Simulation summary

r2SCAN gives Pt4Na3Ge4 (space group #217) a first-neighbor distance r(Pt–Ge) of 2.35 Å and a first-neighbor distance r(Na–Ge) of 3.13 Å.
r2SCAN gives BeBa2H6 (space group #164) a first-neighbor distance r(Be–H) of 1.68 Å and a first-neighbor distance r(Ba–H) of 2.68 Å.